[PBEsol] Hf₃S₄Se₂, vanadium incorporated on the Hf sublattice in a sheet, 1/12 substitution: M_tot per cell = 1 Bohr magnetons, largest atomic spin magnetic moment = 0.956 Bohr magnetons
[PBEsol] LaO₂ in #12, (010) slab, t_film = 4.1 Å: electron affinity χ = 1.15 eV